Computed values

[r2SCAN+rVV10] PdNa2F4 in P2_1/c, #14: magnetic moment = 0.00 μB per atom
[DFT-r2SCAN] CaZn(CO3)2 in R-3: magnetic moment = 0.00 μB per atom
[vdW-DF3-opt2] Pb2ZnB2O6 in R-3, #148: magnetic moment = 0.00 μB per atom
[r2SCAN+rVV10] vacancy-ordered double perovskite PtCs2I6: magnetic moment = 0.00 μB per atom
[r2SCAN+rVV10] NbO2Cl in P2_1/m, #11: magnetic moment = 0.00 μB per atom
[DFT-r2SCAN] AlLi3Se3 in P1, #1: magnetic moment = 0.00 μB per atom
[DFT-r2SCAN] Al3Pt2Ir4Zr in P4/mmm, #123: magnetic moment = 0.00 μB per atom
[optB86b-vdW] GaTl3S3 in C2/c, #15: magnetic moment = 0.00 μB per atom
[DFT-r2SCAN] Ge3Si2Te5 in Cm: magnetic moment = 0.00 μB per atom
[DFT-r2SCAN] Ti8CN4 in P-4m2, #115: magnetic moment = 0.00 μB per atom
[DFT-r2SCAN] Ca2ScNbO6 in P21/c: magnetic moment = 0.00 μB per atom
[DFT-r2SCAN] LuPd in Pnma: magnetic moment = 0.00 μB per atom
[DFT-PBE] Ni4SrCsAs4 in P4/mmm, #123: magnetic moment = 0.00 μB per atom
[DFT-r2SCAN] CdRbAs in P6_3/mmc, #194: magnetic moment = 0.00 μB per atom
[r2SCAN+rVV10] Ba3PtO in P3m1: magnetic moment = 0.00 μB per atom
[DFT-r2SCAN] Ir3AcB2 in Cmcm, #63: magnetic moment = 0.00 μB per atom
[r2SCAN+rVV10] L10 TiGa in P4/mmm: magnetic moment = 0.00 μB per atom
[DFT-r2SCAN] VBiPbO5 in C2/m, #12: magnetic moment = 0.00 μB per atom
[DFT-r2SCAN] NdSmNi4Si4 in P4/mmm (remark: 4f moments left out): magnetic moment = 0.00 μB per atom
[DFT-PBEsol] Ba2PdH in R-3m: magnetic moment = 0.00 μB per atom
[DFT-PBE] V3Pt in P4/mmm: magnetic moment = 0.00 μB per atom
[DFT-r2SCAN] CuCa2Si in Amm2, #38: magnetic moment = 0.03 μB per atom
[DFT-r2SCAN] A-type Eu2O3: magnetic moment = 2.40 μB per atom
[DFT-r2SCAN] InLiSe2 in R-3m, #166: magnetic moment = 0.00 μB per atom